Calculated properties

| compound | space group | case | functional | remark | result |
|---|---|---|---|---|---|
| monoclinic MgZnAlO2(BO3) | P2/m | - | r2SCAN | - | magnetic moment per atom 0.00 Bohr magnetons per atom |
| orthorhombic La6Ni2Bi (010) surface | Immm | NM calculation | r2SCAN | - | surface energy 0.75 J m⁻² |
| Sr3Th2Sn2As6 | R-3m | - | r2SCAN+rVV10 | - | bulk modulus 57 GPa |
| Co2PtGe4As2 | P21/c | (010) surface | r2SCAN | - | electron work function 4.68 eV |
| orthorhombic Y3GaO6 | Cmc21 | nitrogen dopant on an oxygen site | r2SCAN, against HSE06's band edges | - | donor level below the CBM 3.73 eV; dopant acceptor ionisation energy from the valence-band edge 2.04 eV; distance of the deepest charge transition level from the closer band edge 2.04 eV |
| monoclinic arsenic anhydride | C2/c | - | a fit to the RPA's screening (on r2SCAN's bands) | - | inverse screening length 1.40 Å⁻¹ |
| orthorhombic MoGaAl | Fdd2 | - | HSE06 | - | calculated bandgap 0.00 eV |
| rhombohedral ZnZr2N2Se2 | R3m | - | HSE06 | - | calculated direct gap E_g^dir 2.60 eV; calculated band gap with SOC 1.07 eV |
| tetragonal Al12C5S8 | I-4 | nitrogen dopant on a sulfur site | the study of a defect (r2SCAN+rVV10, against HSE06's band edges, with one trapped carrier's self-interaction removed) | - | defect formation energy for a midgap Fermi level, minimized over the allowed atomic chemical potentials 2.36 eV |
| tetragonal ordered Hf0.25Zr0.75O2 | I-42m | - | r2SCAN | - | atomic volume 11.2 Å3/atom |
| orthorhombic BaAgCuTe2 | Pnma | hydrogen interstitial | r2SCAN, against HSE06's band edges | - | donor level below the CBM 1.18 eV; energy of the defect's acceptor level (E_VBM = 0) 0.62 eV; distance of the deepest charge transition level from the closer band edge 0.62 eV; formation energy of H_i⁺ at the VBM 1.44 eV |
| trigonal La2IrI2 | P-3m1 | - | r2SCAN | - | atomic volume 36.1 Å3/atom |
| trigonal In3Te2 | P-3m1 | - | r2SCAN+rVV10 | - | magnetic moment per atom 0.00 Bohr magnetons per atom |
| tetragonal Ti2W | I4/mmm | - | r2SCAN | - | ΔH_f 0.06 eV atom⁻¹ |
| trigonal Ca5V3O13 | P-3 | - | r2SCAN+U | - | density 3.27 g/cm^3; energy above the convex hull of competing phases -11 meV per atom |
| monoclinic AgCoTe4 (001) surface | P21/c | - | r2SCAN+rVV10 | - | surface energy 0.50 J m⁻² |
| CuInGeSe4 | I-4 | - | r2SCAN+rVV10 | - | bulk modulus 40 GPa |
| Cd4Te3Se | P-43m | - | r2SCAN+rVV10 | - | shear elastic modulus 14 GPa; Young's modulus (Y) 37 GPa |
| orthorhombic KGeTaO5 | Pnna | - | r2SCAN | - | density 5.01 g/cm^3; energy above the convex hull of competing phases 8 meV per atom; E_coh 5.87 eV atom⁻¹ |
| tetragonal V8GaSi7As8 (001) surface | P-4m2 | - | r2SCAN | - | electron work function 5.14 eV |
| lutetium orthoaluminate perovskite | - | - | HSE06 | - | calculated direct gap E_g^dir 7.72 eV; calculated band gap with SOC 7.69 eV |
| orthorhombic CdBeTe2 | Pna21 | - | r2SCAN+rVV10, without spin-orbit coupling, at 300 K | - | m*_DOS,e 1.27 m_0; m*_DOS,h 0.89 m_0 |
| NaLi3Mg4Sb4O16 | C2 | - | r2SCAN | - | shear elastic modulus 54 GPa; Young's modulus (Y) 140 GPa |
| hexagonal Ge3Te2O12 | P-6 | - | HSE06 | - | calculated direct gap E_g^dir 3.64 eV; calculated band gap with SOC 3.63 eV; density 3.40 g/cm^3; energy above the convex hull of competing phases 87 meV per atom |
| orthorhombic Cs2TiTeS2 | Cmcm | - | r2SCAN | - | shear elastic modulus 13 GPa; Young's modulus (Y) 34 GPa |
| tetragonal Ba4RuO6 | I4/mmm | - | r2SCAN | the magnetic order is undecided | max. atomic moment 1.10 Bohr magnetons; magnetisation μ_0M 0.12 T; absolute DOS spin polarization at E_F 91 %; energy gain of the FM state over the most stable alternative spin configuration 0.0 meV per magnetic atom |
| La8Sc7HfO24 | P-1 | - | r2SCAN | - | bulk modulus 167 GPa |
| hexagonal KCuSe | P63/mmc | - | r2SCAN | - | shear elastic modulus 25 GPa; Young's modulus (Y) 63 GPa |
| cubic ordered Cd0.25Zn0.75Te (310) surface | P-43m | - | r2SCAN+rVV10 | perhaps lowered by a distortion | surface energy 0.51 J m⁻² |
| trigonal CsY3Zr5N9 | P3m1 | - | r2SCAN+rVV10 | - | elongation of the equilibrium crystal shape 1 |
| tetragonal W8TcSi | P4mm | - | r2SCAN | - | atomic volume 15.3 Å3/atom |
| tetragonal MgZnSnO4 (210) surface | P4122 | - | r2SCAN | - | surface energy 1.66 J m⁻² |